DFT results

rock-salt SrTe [Fm3̄m, No. 225], -1.2% uniaxial strain along [001]
functional: DFT (PBE)
remark: without LO-TO splitting
maximum zone-center phonon frequency (no LO-TO splitting): 122 cm^-1

AlInSb₂ [P4̄m2, No. 115]
functional: revPBE+D3(BJ)
Hill-averaged shear modulus G_H: 24.73 GPa
polycrystalline Young's modulus (Hill): 63.73 GPa
elastic stiffness constant C11: 89.13 GPa
elastic stiffness constant C12: 22.84 GPa
elastic stiffness constant C13: 39.03 GPa

orthorhombic HgO
functional: revPBE+D3(BJ)
enthalpy of formation: -0.28 eV atom⁻¹
experimental value: formation enthalpy = -21.6 kcal/mol (red, 298 K)

GaInSe₂ [R3m, No. 160]
functional: PBE+D3(BJ)
average volume per atom: 26.7 A^3/atom

TiHfO₄ [I4̄m2, No. 119], at 15 GPa
functional: HSE06 hybrid DFT
computed energy band gap: 3.72 eV
experimental value: TiHfO4 (orthorhombic, Pbcn): optical gap = 3.42 eV (film, annealed, indirect allowed transition, XPS Hf:Ti 0.38:0.62, optical absorption)

CSiO₄ [Cmmm, No. 65]
functional: DFT (PBE)
remark: doubtful: it relaxed to a cell whose proportions differ from the given one's by over 8%
harmonic mean of the directional hole effective masses: 2.447 m_0

ZrTi3N4 [Pm-3m]
functional: RPBE
computed energy band gap: 0.00 eV

In3Al [P4/mmm]
functional: PET-OMAD-S (machine-learned potential)
average volume per atom: 23.4 A^3/atom

Pt₃IrSi₄ [I4mm, No. 107]
functional: DFT (PBEsol)
remark: doubtful: it includes the strain energy of another functional's geometry
enthalpy of formation: -0.66 eV atom⁻¹

In₄BAlAs₅P [Cm, No. 8]
functional: PET-OMat-S (machine-learned potential)
compression modulus: 58 GPa

Al2PSb [P3m1]
functional: r2SCAN meta-GGA
frequency of the lowest Γ-point optical mode (negative values denote imaginary frequencies): 76.41 cm^-1

Cd₄Te₃Se [P4̄3m, No. 215], +1% biaxial strain in the (111) plane, other dimensions held
functional: HSE06 hybrid DFT
computed energy band gap: 0.96 eV